Calculated properties

Calculations on V2N (divanadium nitride) (Pnnm) with PET-OMat-S (machine-learned potential) yield a formation energy of -1.01 eV/atom. Experimentally, V2N (P-31m) has a formation enthalpy of -264.5 kJ/mol (298 K).